DFT results

According to DFT (PBEsol), CdSn₄S₅ (I4/mmm, No. 139) (biaxially strained by -0.75% in the (001) plane) has a lattice parameter a of 4.006 Å, a c lattice constant of 28.38 Å, a ρ of 5.452 g/cm^3, a mean distance to the closest neighbouring atom of 2.710 Å, a shortest Cd–neighbor distance in the first coordination shell of 2.637 Å and a longest Cd bond length in the first coordination shell of 2.833 Å. According to DFT (PBEsol), HfNbCo₂Si₂ (Pmc2₁, No. 26) (remark: doubtful: it includes the strain energy of another functional's geometry) has an E_form of -0.9 eV per atom. At the DFT (PBEsol) level, InGa2AlO6 (R3) shows a lattice parameter a of 5.088 Å, a c lattice constant of 13.48 Å, a ρ of 6.218 g/cm^3, a mean distance to the closest neighbouring atom of 1.935 Å, a shortest O–neighbor distance in the first coordination shell of 1.898 Å and a longest O bond length in the first coordination shell of 2.273 Å. At the DFT (PBEsol) level, ScGaAl2O6 (R3) shows a me* of 0.44 mₑ. According to BLYP, α-Ga4GeO8 (C2/m) (at 12 GPa) (remark: doubtful) has a hole effective mass (harmonic mean over directions) of 3.321 mₑ. Experimentally, Cu (Fm-3m) has a bulk modulus of 138 GPa (fcc). At the revPBE level, fcc copper shows a bulk modulus of 127 GPa. According to DFT-LDA, In₄Sb₃P (P4̄3m, No. 215) (ε_[110] = -0.75%, uniaxial) has a lowest Γ-point phonon frequency excluding acoustic modes (imaginary reported as negative) of 40.53 cm-1. According to MS2, LiLuO₂ (I4₁/amd, No. 141) has a mean atomic volume of 12 Å^3/atom. At the DFT (PBE) level, Lu (P63/mmc) shows a N(E) within ~0.2 eV of EF of 1.711 states/eV per atom and an avg. Fermi velocity vF of 3.031 10⁵ m/s. At the optB88-vdW level, TaGeSi (Fdd2, No. 43) shows a mean atomic volume of 16 Å^3/atom. According to PBE0@PBE, BaSiO3 (Amm2) (+1% biaxial strain in the (001) plane) has a computed bandgap energy of 5.5 eV. According to DFT (PBE), Ni4SiGe3 (Pm) has a N(E) within ~0.2 eV of EF of 0.299 states/eV per atom. At the hybrid DFT (HSE06) level, K₄CrPtF₁₂ (R3̄m, No. 166) shows a computed bandgap energy of 0.0 eV. At the DFT (r2SCAN) level, Ti₃AlN (Pm3̄m, No. 221) (remark: without LO-TO splitting) shows a highest optical phonon frequency at Γ of 643 cm-1. According to GFN1-xTB (tight binding), SnSi₇ (P4̄3m, No. 215) (in the unit cell of GeSi₇) has a speed of sound (longitudinal, polycrystalline) of 7.164 km/s, a transverse elastic wave velocity in the polycrystal of 3.599 km/s and a θD^el of 427.0 K. According to DFT-LDA, InAl₄GaN₆ (P3m1, No. 156) has a lattice parameter a of 3.164 Å, a c lattice constant of 15.46 Å, a ρ of 4.664 g/cm^3 and a mean distance to the closest neighbouring atom of 1.902 Å. According to DFT (PBE), Hf₃Al₃C₅ (P6₃/mmc, No. 194) ((0001) biaxial strain, ε∥ = +1%, ε⊥ = 0) has a mean distance to the closest neighbouring atom of 2.148 Å, a shortest Hf–neighbor distance in the first coordination shell of 2.295 Å and a longest Hf bond length in the first coordination shell of 2.483 Å. At the PET-OMat-S+D3(BJ) (machine-learned potential) level, SnWO5 (C2) shows a lowest Γ-point phonon frequency excluding acoustic modes (imaginary reported as negative) of 96.02 cm-1. According to DFT (PBEsol), Y2ZrO5 (Pnma) (+3% uniaxial strain along [001]) has a strain energy Es of 5.631 meV per atom and a uniaxial stress σ (positive in tension) of 4.472 GPa. At the DFT (r2SCAN) level, a sheet of GaSe shows an E_vac − E_VBM of 6.0 eV. According to PBE+U, Cs₃CoO₃ (P2₁/c, No. 14) has a mean atomic volume of 26 Å^3/atom. According to DFT (PBE), CaOsO₂Se (P4/mmm, No. 123) (in the unit cell of CaOsO₂S) has a magnetization M of 0.0 μ_B/atom. At the DFT (PBEsol) level, GeSi₂O₆ (C222, No. 21) (at p = 3 GPa) shows a lattice parameter a of 5.105 Å, a b lattice parameter of 8.928 Å, a c lattice constant of 5.644 Å, a ρ of 2.902 g/cm^3, a mean distance to the closest neighbouring atom of 1.622 Å and a shortest Si–neighbor distance in the first coordination shell of 1.606 Å. When SiO2 (P3121) is measured, the band gap is 8.9 eV (α-quartz). At the HSE06@PBE level, alpha-quartz silicon(IV) oxide shows a computed bandgap energy of 7.7 eV. At the Stillinger-Weber (force field) level, HgCd₇S₆Te₂ (P3m1, No. 156) shows a bulk modulus of 57 GPa. According to GFN1-xTB (tight binding), SnSi3CGe3 (Cm) (+1.5% biaxial strain in the (001) plane) has a mean atomic volume of 21 Å^3/atom. In experiments on BaTiO3 (Pm-3m) at ambient pressure, the band gap is 3.41 eV (thermal gap from high-temperature equilibrium conductivity (above 600 C), conductivity minimum vs PO2). At the TPSS level, cubic barium metatitanate (Pm3̄m, No. 221) (at p = 6 GPa) shows a computed lowest direct bandgap of 2.130 eV. According to PBE+U, CsNi2As6O18 (Cm) has a computed band gap on the k-point mesh, which may exceed the true gap (0 if below 0.1 eV) of 0.00 eV. According to DFT-LDA, Sc2Ge2Te5 (P-3m1) has a me* of 0.49 mₑ. According to MACE-MPA-0 (machine-learned potential), SnGe₂N₄ (Pm, No. 6) (ε_[100] = -0.75%, uniaxial) has a strain energy Es of 0.245 meV per atom and a uniaxial stress σ (positive in tension) of -0.739 GPa. According to DFT (PBEsol), PdNiSi2 (Pmc21) has a lattice parameter a of 3.376 Å, a b lattice parameter of 5.839 Å, a c lattice constant of 5.346 Å, a ρ of 6.974 g/cm^3, a mean distance to the closest neighbouring atom of 2.326 Å and a shortest Pd–neighbor distance in the first coordination shell of 2.393 Å. According to DFT (PBEsol), Mg₃Zn₄O₇ (Cm, No. 8) (Cm atomic arrangement with 52% mixed pairs) has a mean atomic volume of 12 Å^3/atom.